Computed values

Within RPBE, V_O near the nitrided SiO<sub>2</sub>/polar-face 4H-SiC interface (0.4 Å into the amorphous SiO2 from interface 1, the Si face, (0001), of 4H-SiC against nitrided SiO2, total charge 0, reaction: Si-Si + H2O → Si-OH + H-Si) (remark: one path at one site in one model; may include a change elsewhere in the stack; an end point may not be fully relaxed; not checked against measurements) is found to have an E<sub>IS</sub> relative to neutral site + H<sub>2</sub>O(g) of 0.29 eV, a ΔE<sub>TS</sub> vs. neutral site + H<sub>2</sub>O(g) of 1.44 eV and an energy of the final state with respect to the neutral site plus free H<sub>2</sub>O of -0.21 eV.
Within BEEF-vdW on rescaled rev-vdW-DF2 geometries, C diffusing outward at the Mo(110) surface (1.8 × 10¹⁴ C atoms/cm², migration from the most favorable site 2.15–4.3 Å deep to the most favorable one no deeper than 2.15 Å) is found to have an overall activation barrier E<sub>a</sub> (not ZPE-corrected) of 1.48 eV.
Ge replacing N (Ge<sub>N</sub>) in β-silicon nitride (3-fold Si-coordinated N site, mean distance 1.74 Å, total magnetic moment 1 μB for q = 0 and 0 μB for q = -1, metastable configuration for q = 0) was studied in DD-r²SCAN (remark: one charge is never the lowest (negative U); it has rearranged away from the named sites), where its (0/-1) CTL above the VBM equals 3.14 eV and its (0/-1) CTL below the CBM equals 3.81 eV.
Within DFT (r2SCAN), a Ga atom (bonded to 4 O; 2.35 Å from the defect) at an O vacancy holding two H (charge +2; as one H on metal and a hydroxyl; the missing O was bonded to 3 Ga; nearest metals Ga at 1.6 Å, Ga at 2.1 Å, Ga at 2.7 Å, Ga at 2.9 Å and In at 3.4 Å) in a-InGaZnO<sub>4</sub> model prepared by cooling at 3 K/ps (remark: such values missed their lab check; a learned potential made the glass; includes a lasting rearrangement of the glass; the sign means little, as η is near 1) is found to have a ⁷¹Ga quadrupolar coupling constant C_Q of -21.1 MHz and an EFG asymmetry parameter η of 0.97.